Simulation summary

Nb3TaSe8 (#10), neutral selenium vacancy (V(Se)) (site 2 of 4), 24-atom cell, from the pure elements by SevenNet-l3i5 (machine-learned potential) => defect formation enthalpy ΔHf 2.50 eV
(001)-oriented Al2CuMg surface (#63), 14.1 Å film by r²SCAN+rVV10 => work function φ 4.40 eV
(100)-oriented manganese aluminum boride MAB phase surface, 10.1 Å film by PBEsol => total magnetic moment per atom 0.48 μB per atom
SiGe (C2/c), (001) surface, 4.8 Å film, hydrogen-capped by r²SCAN+rVV10 => EA 2.94 eV
MgNiTe4 (P21/c), (001) surface, 10.0 Å film by PBEsol => mean nearest-neighbour distance 2.595 Å, film thickness t from the outermost nuclear positions 8.554 Å, shortest interatomic distance d_min 2.528 Å
TiHf5N6 (#123), zirconium on the hafnium site (Zr(Hf)) (site 1 of 3), 20% Zr by PBEsol => near-Fermi-level density of states (DOS, window half-width ≈ 0.4 eV) 0.338 states/eV per atom
AgHf2N3 (R-3m), (11-20) surface, 8.2 Å film by PBEsol => calculated band gap Eg 1.00 eV
(10-10)-oriented CrPtSb2 surface (#164), 3.6 Å film by PBE => total magnetic moment per atom 1.05 μB per atom
Ga2SeS (#187), cadmium on the gallium site (Cd(Ga)) (next to 1 Ga and 3 Se), 1 in 16 by BLYP+D3 (remark: doubtful: it includes the strain energy of another functional's geometry) => substitutional energy 0.69 eV
Al6NbTi (#12), zinc on the aluminum site (Zn(Al)) (next to 8 Al, 1 Nb and 3 Ti), 16.7% Zn by PBE => near-Fermi-level density of states (DOS, window half-width ≈ 0.4 eV) 0.429 states/eV per atom
Fe3Mn (#166) by r²SCAN => total magnetic moment per atom 1.99 μB per atom
BiAlGaAs (#24) by PET-OMat-S (machine-learned potential) => V/N 28.2 Å^3/atom
(010)-oriented TiZrHfN3 surface (#44), 6.7 Å film by PBEsol => surface formation energy 1.57 J m⁻²
InScSiGeO7 (#1) by PBE => average distance d_avg from Ge to the 4 nearest atoms 1.765 Å
Nb3B4 (Immm), Cr substituting for Nb (12-fold site), under -2% of biaxial strain in the (001) plane, 16.7% Cr by PBE => near-Fermi-level density of states (DOS, window half-width ≈ 0.4 eV) 0.358 states/eV per atom, electron spin polarization in an energy window around EF 6.34 %, net spin magnetization integrated over the cell 1.024 μ_B, highest spin moment of any atom 1.008 μ_B
MoReO6 (#99) by PBE (remark: doubtful) => near-Fermi-level density of states (DOS, window half-width ≈ 0.4 eV) 0.166 states/eV per atom
(11-20)-oriented Si2CGe surface (#156), 6.9 Å film by PBEsol => EA 4.50 eV
Al2GaInSe6 (#146), neutral indium self-interstitial (In(i)), 30-atom cell by LDA (remark: doubtful) => net spin magnetization integrated over the cell 0.000 μ_B, highest spin moment of any atom 0.000 μ_B
CuInSe2 (P-4m2), neutral O interstitial, 32-atom cell, from the pure elements by PBE => defect formation enthalpy ΔHf -0.04 eV
(11-20)-oriented Sn2Ni2ZrHf surface (#160), 4.3 Å film by PBE => mean nearest-neighbour distance 2.495 Å, film thickness t from the outermost nuclear positions 2.576 Å, shortest interatomic distance d_min 2.386 Å
AlN (Fm-3m) by WC => calculated band gap Eg 4.57 eV [observed: AlN (adamantine, P63mc): band gap 6.2 eV (300 K)]
geikielite (magnesium titanate) (#148), (0001) facet, 18.5 Å film by BLYP (remark: doubtful: it includes the strain energy of another functional's geometry) => surface formation energy 0.98 J m⁻²
Al4PN3, sheet by LDA => EA 3.32 eV
ZrZn4P2As2 (#123), tellurium on the arsenic site (Te(As)) (4-fold site), 25% Te by PBEsol => cell length a 3.978 Å, c-axis lattice parameter 11.24 Å, average nearest-neighbor distance at the 4-coordinate dopant site 2.813 Å, atomic volume change ΔΩ/Ω0 2.714 %
AlZnPd (#216) by PBEsol => cell length a 5.864 Å, density ρ 6.546 g/cc, mean nearest-neighbour distance 2.539 Å, shortest interatomic distance d_min 2.539 Å
(010)-oriented Zn2CdMgTe4 surface (#8), 6.6 Å film by PBE0@PBE => calculated minimum vertical band gap 3.308 eV
(11-20)-oriented Cd2PI surface (#160), 6.5 Å film by PBEsol => ionization energy 5.44 eV
In2GaAs3 (I-4m2), (100) surface, 4.2 Å film by HSE06 => ionization energy 5.45 eV
Al3NiRu (#107) by PBEsol => near-Fermi-level density of states (DOS, window half-width ≈ 0.2 eV) 0.312 states/eV per atom
Si3SnC2 (P321) by r²SCAN => density ρ 4.288 g/cc, mean nearest-neighbour distance 1.923 Å, cell length a 5.959 Å, c-axis lattice parameter 5.716 Å, average distance d_avg from Sn to the 4 nearest atoms 2.454 Å, average distance d_avg from C to the 4 nearest atoms 1.938 Å
Fe (Fm-3m), (001) surface, 8.5 Å film by PBEsol (remark: doubtful) => total magnetic moment per atom 1.57 μB per atom
Zn2HfO4 (I41/amd), N substituting for O, 1 in 16 by PBEsol (remark: doubtful) => net spin magnetization integrated over the cell 0.999 μ_B